First-principles data

LDA run on PdY2N (No. 63), (150)-oriented surface finished: surface energy γ = 1.23 J m⁻²
r2SCAN+rVV10 run on ordered Ga0.5Al1.5Te3 (No. 6), (001)-oriented surface finished: surface energy γ = 0.11 J m⁻²
r2SCAN+rVV10 run on B5AsP4 (No. 20), (111)-oriented surface (remark: may be polar) finished: surface energy γ = 2.38 J m⁻²
PBEsol run on In2Tl2PtPd3CaBa (No. 6), (11-2)-oriented surface finished: surface energy γ = 0.73 J m⁻²
r²SCAN run on Al4CuTi7 (No. 6), (201)-oriented surface finished: surface energy γ = 1.89 J m⁻²
r²SCAN run on Ir2Si (No. 62), (011)-oriented surface finished: surface energy γ = 2.33 J m⁻²
r²SCAN run on Ti2BN (No. 164), (0001)-oriented surface finished: surface energy γ = 2.10 J m⁻²
LDA run on Mo3Zr2C5 (No. 187), (20-21)-oriented surface finished: surface energy γ = 3.14 J m⁻²